First-principles data

## rhombohedral Mg4Se3O5 [R3]
DFT-r2SCAN results
volume per atom: 13.9 Å³/atom

## tetragonal LaCuSb [I41md]
DFT-PBEsol results
C33: 166.1 GPa
C44: 49.72 GPa
intraband plasma frequency ω_p (isotropic average): 2.761 eV
intraband plasma frequency ω_p (E ∥ ab): 2.929 eV
c-axis unscreened plasma energy: 2.389 eV
product of resistivity and electron mean free path, averaged over directions: 20.95 10⁻¹⁶ Ω m²

## LaZrAs2 [R-3m]
DFT-PBEsol results
density of states N(E) averaged over approximately E_F ± 0.2 eV: 0.443 states/eV per atom
Fermi velocity averaged over the Fermi surface: 5.485 10⁵ m/s
Hill shear modulus: 54.54 GPa
Hill-averaged Young's modulus: 137.9 GPa
C11: 161.8 GPa
C12: 48.83 GPa

## rhombohedral Cu2SnCl6 [R3], (0001) in-plane biaxial strain of +1.5%
r2SCAN+D3(BJ)-ATM+SOC results
strain energy: 2.022 meV atom⁻¹
mean in-plane stress σ_∥ (positive = tensile): 0.906 GPa

## orthorhombic Ni5Al [Cmmm]
PBEsol+DMFT results
maximum PM-phase persistent d-shell moment: 0.189 μB
instantaneous d-shell moment (maximum over sites): 1.020 μB
mass enhancement m*/m: 1.828

## rhombohedral CdGa4P4Se [R3m]
PET-OMat-S+D3(BJ) (machine-learned potential) results
volume per atom: 21.6 Å³/atom

## trigonal Sc3As2S [P-3m1]
rSCAN results
remark: doubtful: it includes the strain energy of another functional's geometry
E_form: -1.80 eV per atom

## orthorhombic ordered In0.75Al0.25P0.5Sb0.5 [Pmm2], same cell size and shape as In3AlAs2Sb2
DFT-r2SCAN results
remark: without LO-TO splitting
maximum zone-center phonon frequency (no LO-TO splitting): 341 cm⁻¹

## tetragonal Pd2AuCu3 [P4/mmm]
DFT-HSE06 results
lowest optical-branch frequency at the BZ center (negative for an imaginary mode): 85.70 cm⁻¹

## tetragonal NbTi2Ru [P4/mmm]
DFT-PBEsol results
bulk modulus: 177 GPa

## monoclinic MnGaP2O8 [C2], same cell size and shape as AlGaP2O8
DFT-HSE06 results
remark: without LO-TO splitting
maximum zone-center phonon frequency (no LO-TO splitting): 1186 cm⁻¹

## AgAlSe2 [P42/m]
MACE-MPA-0 (machine-learned potential) results
total energy with respect to the P-4m2 structure: 6.87 meV atom⁻¹